Calculated properties

* Cl-adsorbed Ge(100) (θ = 1.6 Cl/nm², clean starting surface: p(2×2), buckled dimers), reaction 1/2 Cl2(g) → Cl(surface), lateral cell area of 1.28 nm²: r2SCAN+rVV10 (remark: this method missed its lab check on metals) mean ΔE_rxn from zero up to this coverage -2.27 eV
* amorphous InGaO_x (In/Ga = 1/5), O atom (bonded to 1 In and 2 Ga; 2.79 Å from the defect) at interstitial H (charge -1; as H on metal; nearest metals Ga at 1.6 Å, Ga at 2.0 Å, Ga at 2.4 Å, In at 3.1 Å and Ga at 3.2 Å): r2SCAN (remark: not checked against measurements; a learned potential made the glass; usually not the lowest form at this charge; without the cell's charged background, about 0.2 eV higher per unit of positive charge; with the core hole its sign may differ) initial-state O 1s core-level binding energy shift relative to the O average in the defect-free film -0.93 eV, defect-induced initial-state shift in the O 1s binding energy of the same atom -0.08 eV
* gas-phase ion-pair formation e⁻ + PH2(OEt) → PH2⁻ + OEt⁺ (rearranged) + e⁻: ωB97M-V//ωB97X-D3(BJ) (remark: not checked against measurements) thermodynamic threshold energy at 0 K 8.42 eV
* two-step (AB) thermal ALD of Mo on single-crystal Mo(110), A = MoCl5, B = Zn(C2H5)2, doses: 10 Pa for 2 s then 100 Pa for 10 s, with 5 s purges: a mean-field microkinetic model on r2SCAN+rVV10//rev-vdW-DF2 (worse than guessing on published processes) (remark: this model missed its lab check; no growth of Mo, with solid MoCl2 favoured; that may be false, as this functional puts deposition too far uphill) net number of Mo atoms deposited per unit area per cycle at 100 °C 0.00 atoms/nm², net number of Mo atoms deposited per unit area per cycle at 200 °C 0.00 atoms/nm²